Computed values

Nb2Se5 (I4/mmm)
functional: SevenNet-l3i5 (machine-learned potential)
V/N: 42.6 A^3/atom